Computed values

compound & symmetry & case & theory & remark & effective mass of electrons [m0] \\
\hline
Sn2CdMgO6 & R3, rhombohedral & uniaxial strain ∥ [0001]: +3% & r2SCAN meta-GGA & - & 0.26 \\
Ti2SrBaO6 & Fm-3m, cubic & uniaxial strain ∥ [110]: +1% & DFT (PBE) & - & 0.60 \\
PtTiZrSe6 & R3, rhombohedral & - & DFT (PBE) & doubtful: the gap is so narrow that the bands may be inverted & 1.01 \\
ordered In0.25Ga0.75P & P3m1, trigonal & at the lattice parameters of InGa3As4 & r2SCAN meta-GGA & - & 0.07 \\
BiPb6Na2SbO12 & R-3, rhombohedral & - & PBE+D3 & - & 2.37 \\
ZnCdMgTe3 & P3m1, trigonal & - & DFT (PBE) & - & 0.09 \\
α-NaS & P-62m & -1% biaxial strain in the (0001) plane & DFT-LDA & - & 0.37 \\
Bi2Sb2Se3STe2 & Cm, monoclinic & - & PBEsol+D3(BJ) & - & 0.14 \\